Computed values

* tetragonal PdFeZr$_{2}$ (1 1 0) surface [P4/mmm, No. 123], 4.5 Å thick layer: DFT (PBEsol) electron work function 3.80 eV
* monoclinic MoSc$_{5}$N$_{6}$ [C2/m, No. 12], substitutional F impurity at the N site (site 2 of 2), 1 in every 18 substituted: r2SCAN+D3(BJ)-ATM DOS within ~0.4 eV of E$_{F}$ 0.324 states/eV per atom
* tetragonal AgPd$_{2}$V [P4/mmm, No. 123]: MACE-MPA-0 (machine-learned potential) volume 15.6 Å^3/atom
* Zr5Ni4Al [P4/m]: DFT (PBEsol) DOS within ~0.4 eV of E$_{F}$ 0.790 states/eV per atom
* cubic Ru$_{6}$Sc$_{2}$B [Fm$\bar{3}$m, No. 225]: PBEsol+DMFT maximum long-time d-shell magnetic moment in the paramagnetic phase 0.168 Bohr magnetons, max. d-shell μ$_{inst}$ 1.526 Bohr magnetons, mass enhancement m*/m 1.202
* rhombohedral Sn$_{2}$Cu$_{9}$Mg [R$\bar{3}$m, No. 166]: DFT (PBEsol) bulk elastic modulus 120 GPa
* tetragonal Pd$_{4}$Sr$_{2}$P$_{3}$ [I$\bar{4}$m2, No. 119], substitutional Te impurity at the P site (4-fold site), 1 in every 15 substituted: r2SCAN meta-GGA substitution energy E$_{sub}$ 0.49 eV
* rhombohedral Cr$_{2}$ZnGeO$_{6}$ [R3, No. 146]: r2SCAN meta-GGA lattice parameter a 5.002 Å, lattice parameter c 13.54 Å